Compound & Functional & Shortest distance across [Å] & Interface dipole [eV] \\
\hline
ScNi$_2$(111) deposited on PrOCl(001) & r2SCAN+rVV10 & 2.53 & 0.109 \\